DFT results

NbTiSe$_4$ (space group P2/m, monoclinic) by r2SCAN+rVV10 → real permittivity ε′ at 633 nm 0.90, imaginary dielectric function ε$_2$(633 nm) 7.4
Al$_7$Rh (space group Fm$\bar{3}$m, cubic) by r²SCAN → ε$_2$ at 3 eV excluding the intraband (Drude) term 14, ε$_2$ at 5 eV excluding the intraband (Drude) term 7.5
BaSrCa2Cl8 (space group P2/m) by r2SCAN+rVV10 → mean Bader charge on barium atoms 1.62 e, mean Bader charge on strontium atoms 1.64 e, mean Bader charge on calcium atoms 1.62 e, mean Bader charge on chlorine atoms -0.81 e
SnV$_3$C$_2$ (space group P6$_3$/mmc, hexagonal) by r²SCAN → bulk modulus B$_0$ 190 GPa
Pd$_2$CuF$_6$ (space group P4$_2$/mnm, tetragonal) by r2SCAN+U → V$_{zz}$(Cu) 28.2 ×10²¹ V/m², Cu quadrupolar asymmetry parameter η$_Q$ 0.27, absolute value of eQV_zz/h at the copper nucleus 150 MHz, highest Cu NQR frequency 76.0 MHz
Tl2CaMnCl6 (space group R-3) by r2SCAN+U+rVV10 → V$_{zz}$(Tl) 5.60 ×10²¹ V/m², Tl quadrupolar asymmetry parameter η$_Q$ 0.00, V$_{zz}$(Ca) 0.76 ×10²¹ V/m², Ca quadrupolar asymmetry parameter η$_Q$ 0.00, absolute value of eQV_zz/h at the calcium nucleus 0.747 MHz, highest Ca NQR frequency 0.160 MHz
ZnCuPtMn (space group F$\bar{4}$3m, cubic) by r²SCAN → magnetic moment 0.00 μB per atom
CoRb$_2$O$_4$ (space group Pnma, orthorhombic) by r2SCAN+U → E above hull 156 meV/atom, mass per unit volume 3.85 g/cm^3
AgSr$_2$ (space group I4/mcm, tetragonal) by r²SCAN → real permittivity ε′ at 633 nm -7.4, imaginary dielectric function ε$_2$(633 nm) 5.7
strontium nitride iodide (space group P6$_3$/mmc, hexagonal) by r2SCAN+rVV10 → first-neighbor distance r(Sr–N) 2.65 Å, first-neighbor distance r(Sr–I) 3.43 Å
Ba1 F5 In1 (space group Immm) by HSE → theoretical minimum vertical gap between the valence and conduction bands 7.58 eV, theoretical E$_{gap}$ with SO coupling 7.18 eV
Co$_5$WSc$_2$B$_2$ (space group P4/mbm, tetragonal) by r²SCAN → mean Bader charge on scandium atoms 1.56 e, mean Bader charge on tungsten atoms 0.30 e, mean Bader charge on cobalt atoms -0.46 e, mean Bader charge on boron atoms -0.57 e
Ir$_3$MgLa$_2$Ge$_4$ (space group P$\bar{4}$m2, tetragonal) by r²SCAN → mean Bader charge on lanthanum atoms 1.59 e, mean Bader charge on magnesium atoms 1.57 e, mean Bader charge on iridium atoms -1.33 e, mean Bader charge on germanium atoms -0.19 e
Mg$_3$Ba$_2$Si$_4$ (space group C2/m, monoclinic) by r²SCAN → 11 component of the elastic stiffness tensor in Voigt notation 106 GPa, 12 component of the elastic stiffness tensor in Voigt notation 25.2 GPa, 13 component of the elastic stiffness tensor in Voigt notation 24.8 GPa, 22 component of the elastic stiffness tensor in Voigt notation 107 GPa, 23 component of the elastic stiffness tensor in Voigt notation 23.9 GPa, 33 component of the elastic stiffness tensor in Voigt notation 119 GPa
ZnCuSrBa (space group R3m, rhombohedral) by r2SCAN+rVV10 → Ba 5p PDOS per atom integrated over occupied states 6.0, mean energy of the filled barium 5p states measured from the Fermi level -14.29 eV, Cu 3d PDOS per atom integrated over occupied states 9.9, mean energy of the filled copper 3d states measured from the Fermi level -3.01 eV, Zn 3d PDOS per atom integrated over occupied states 10, mean energy of the filled zinc 3d states measured from the Fermi level -7.40 eV
NpCdRb$_2$O$_6$ (space group Fm$\bar{3}$m, cubic) by r²SCAN → average Bader volume per Rb atom 22.1 Å^3, average Bader volume per Cd atom 14.2 Å^3, average Bader volume per Np atom 12.7 Å^3, average Bader volume per O atom 14.2 Å^3